First-principles data

| crystal | symmetry | system | functional | electronic density of states near the Fermi level (within about 0.4 eV) [states/eV per atom] |
|---|---|---|---|---|
| CaCu₃Se₃ | R3̄ | scandium-for-calcium substitution, 1 of 4 replaced | DFT (r2SCAN) | 0.552 |